| crystal | functional | remark | log10 of the upper limit to the high-pressure-limit rate constant (s⁻¹) at 200 °C | log10 of the upper limit to the high-pressure-limit rate constant (s⁻¹) at 300 °C | log10 of the upper limit to the high-pressure-limit rate constant (s⁻¹) at 400 °C |
|---|---|---|---|---|---|
| the gas-phase reaction InMeCl2 → InCl2 + Me | a collision-limit estimate on PBE0-D3(BJ) | not checked against measurements | -9.8 | -4.9 | -1.5 |